Simulation summary

r2SCAN predicts that AgSr [Pnma, no. 62] has a T_vis of a 10 nm film of 46 %, an energy width ΔE of the hyperbolic window of 0.00 eV and a ⟨ε2^inter⟩ (800–2500 nm) of 32.
r2SCAN predicts that Ge3SrV [P63/mmc, no. 194] has a largest local spin moment inside an integration sphere of 0.80 μ_B and an energy of the lowest competing magnetic order relative to the lowest altermagnetic order of -2.9 meV per magnetic atom.
r2SCAN + spin-orbit coupling gives CsRb(N3)2 [I422] a valence-band spin splitting of 0.00 meV and a CB spin splitting of 0.00 meV.
r2SCAN gives Al4PdSr [Pmma, no. 51] a Bader partial charge averaged over Sr sites of 1.29 e, a Bader partial charge averaged over Pd sites of -3.88 e and a Bader partial charge averaged over Al sites of 0.65 e.